Computed values

formula & symmetry & case & functional & remark & result \\
\hline
amorphous Ga-Zn oxide (Ga:Zn = 1:2) & - & Ga atom (neighbours O at 1.90, 1.91, 1.97 and 2.08 Å; H at 1.59 Å; nearest metal Ga at 2.90 Å; 1.59 Å from the defect) at an O vacancy holding two H (charge +2; as one H on metal and a hydroxyl; the missing O was bonded to 2 Ga and 1 Zn; nearest metals Ga at 1.9 Å, Ga at 1.9 Å, Ga at 2.9 Å, Zn at 3.0 Å and Zn at 3.3 Å) & HSE06 ΔSCF on r2SCAN geometries & not checked against measurements; a learned potential made the glass; without the cell's charged background, about 0.2 eV higher per unit of positive charge & Ga 2p chemical shift in binding energy, referenced to the average of all Ga sites in the defect-free film 0.09 eV \\
aminated monoclinic HfO$_2$(001) with 3.8 bridging NH$_2$ and 3.8 bridging OH per square nanometre & - & band of the antisymmetric N-H stretch of weakly hydrogen-bonded NH2 bonded to two Hf (2 modes per cell) at the reacting site after the step N-H* + HfCl4 → N-HfCl3* + HCl, in-plane cell area of 1.1 nm² & r2SCAN+rVV10 & such values missed their lab check in r2SCAN+rVV10; the product may have lower forms & harmonic frequency ω of the band's lowest-frequency mode 3519 cm-1; ν̃_harm of the band's highest-wavenumber component 3528 cm-1 \\
SnSSe-on-SnS$_2$ bilayer, AbC AbC stacked, with the SnSSe layer ordered Se-Sn-S upward & - & stacking notation starts at the bottom, capitals mark anions, common in-plane lattice imposed on the layers & optB86b-vdW & not checked against measurements & Δφ (electrostatic potential in vacuum, above minus below) -210.2 mV; in-plane rigid-layer mode frequency 19.8 cm-1; rigid-layer breathing mode frequency 30.5 cm-1 \\
extra Sc atom in OSG (SiCOH) with a methyl group on every Si & - & charge +2, Fermi level at the gap centre, ⟨lowest-energy site⟩ averaged over the simulation cells & HSE06 on r2SCAN geometries & not checked against measurements; the glass is a bond-switching model & solution energy referenced to the isolated Sc atom -2.92 eV \\
α-quartz germanium dioxide & P3$_1$21, #152 & pair made of a substitutional N impurity at the O site and the H interstitial, charge +1, spin 1/2, about C1 symmetry, nucleus: N with 1 H at 1.04 Å and 2 Ge at 1.91 to 1.92 Å, part of the defect and with the most spin & r2SCAN on HSE06 geometries & - & ¹⁴N NQCC 3.27 MHz; integrated spin magnetization in the atom's Voronoi volume 0.838 electrons \\
hydrogen interstitial (H_i) in amorphous In-W oxide with In:W = 5:1 & - & mean across sites & HSE06 (relaxed in HSE06) + transition-state theory with r2SCAN prefactors & a learned potential made the glass; not checked against measurements; in r2SCAN it would probably ionise first at some sites & lg(k/s⁻¹) for the lowest-barrier H jump from metal to metal at 100 °C in charge state -1 4.1; lg(k/s⁻¹) for the lowest-barrier H jump from metal to metal at 250 °C in charge state -1 6.6; lg(k/s⁻¹) for the lowest-barrier H jump from metal to metal at 400 °C in charge state -1 8.0 \\
gas-phase dissociative electron attachment e⁻ + InMe2(SiCl3) → InMe(SiCl3)⁻ + CH3 & - & - & CCSD(T)//ωB97X-D3(BJ) & not checked against measurements & thermodynamic threshold (T = 0 K) 0.18 eV \\
zinc-blende GaP & F-43m & Zn on Ga's site next to Zn on Ga's site, charge -1, spin 1/2, about C2v symmetry, nucleus: P with 4 Ga at 2.35 to 2.37 Å, 3.84 Å from the atom with the most spin, mean of 4 alike & HSE06 & probably depends on the cell's size; the isotropic part lacks core polarization & smallest-magnitude principal value of the ³¹P hyperfine tensor -3.00 MHz; intermediate-magnitude principal value of the ³¹P hyperfine tensor -3.31 MHz; largest-magnitude principal value of the ³¹P hyperfine tensor 21.5 MHz \\
a 4-atom Bi cluster on bare Ge(100), with buckled dimers (p(2×2)) & - & lowest form found, unreacted with the surface & r2SCAN+rVV10 & this method missed its lab check & mean adsorption energy per atom relative to free atoms (positive = exothermic) 2.93 eV; fragmentation energy into adsorbed clusters of 2 and 2 atoms -0.25 eV \\
fully strained Al$_{0.25}$Ga$_{0.75}$N on (0001) GaN & - & N atom (bonded to 1 Al at 1.90 Å and 3 Ga at 1.94 to 1.98 Å; 3.2 Å from the defect's centre; 1.0 Å into the Al0.25Ga0.75N from the interface at the Ga face (0001) of GaN) at an N vacancy (charge +1; 1.0 Å into the Al0.25Ga0.75N from the interface at the Ga face (0001) of GaN) in a stack & HSE06 & one small model of the interface; the alloy is an ordered stand-in & ground-state IAO charge of N -0.90 e \\
grain boundary diffusion of Ti along the Σ5 (310)[001] symmetric tilt grain boundary in fcc Al & - & - & RPBE & the same calculation in r2SCAN missed its lab check & Q = E$_f$ + E$_m$ along [001] (E$_f$ = 0 if no defect must form) 1.30 eV; Q = E$_f$ + E$_m$ along [1$\bar{3}$0] (E$_f$ = 0 if no defect must form) 1.65 eV \\
amorphous In-Ga oxide (In:Ga = 1:2) & - & In atom (bonded to 5 O; 3.90 Å from the defect) at an O vacancy (charge +2; the missing O was bonded to 1 In and 3 Ga; nearest metals Ga at 1.8 Å, Ga at 2.3 Å, In at 2.8 Å, Ga at 3.2 Å and Ga at 3.5 Å) & r²SCAN & not checked against measurements; a learned potential made the glass; without the cell's charged background, about 0.2 eV higher per unit of positive charge; with the core hole its sign may differ & In 1s BE shift (initial state only) vs. mean In BE of the defect-free film 0.25 eV; In 1s binding energy shift in the initial-state approximation, relative to the same atom without the defect -0.14 eV \\
substrate-free ZrO$_2$ film 5 cation layers thick, cut parallel to the (211) plane of the antipolar Pbca crystal & - & Miller indices refer to a 10.1 × 5.3 × 5.1 Å cell, 4 O per 91 Å² cell on each surface replaced by 2 F each & r2SCAN+rVV10 & not checked against measurements & surface formation energy (mean of both faces, relative to the crystal and free HF and H2O at 0 K) -0.12 J m-2; energy above the monoclinic bulk (space group P21/c), with HF and H$_2$O referenced to the free molecules at 0 K -12.7 meV per cation; energy of the parent bulk crystal relative to the bulk monoclinic (P21/c) phase 21.0 meV per cation; energy of the exchange reaction between the bare film and HF, evolving H$_2$O, per O replaced by 2 F (negative if exothermic) -2.279 eV; absolute value of the vacuum-level discontinuity across the film 0.00 eV; ionisation potential shift relative to the clean slab (measured from the bulk valence band maximum, averaged over the two faces) 0.86 eV \\
freestanding Al$_2$O$_3$ thin film with ($\bar{2}$01) surfaces and 6 cation layers derived from the bulk θ structure (C2/m) & - & indexed with a = 11.8 Å, b = 2.9 Å, c = 5.6 Å, (2×1) slab, each surface with 2 adsorbed H$_2$O per 41 Å² & one-shot HSE06 on r2SCAN+rVV10 orbitals and geometries & the same calculation in r2SCAN+rVV10 missed its lab check & surface formation energy (mean of both faces, relative to the crystal and free H2O at 0 K) -0.10 J m-2; E$_{ads}$ per H$_2$O on the clean slab (negative if exothermic) -1.737 eV \\
rhombohedral germanium telluride & R3m, #160 & polar rhombohedral structure, in uniaxial strain normal to (10-10), lateral lattice held & PBEsol & - & tensile stress (true) at 0.6% extension 0.54 GPa; tensile stress (true) at 1.2% extension 1.08 GPa; tensile stress (true) at 1.65% extension 1.24 GPa \\
tetragonal copper dialuminide & I4/mcm, #140 & sulfur atoms randomly occupying aluminum lattice sites, 6.2 defects per 100 lattice sites, i.e. 9% of the Al sublattice & PBEsol & many defects may have changed form on relaxing & RMS atomic displacement from lattice sites 0.27 Å; maximum principal strain of any cell against the equal-volume ideal crystal, uncertainty up to 2 percentage points 0.9 % \\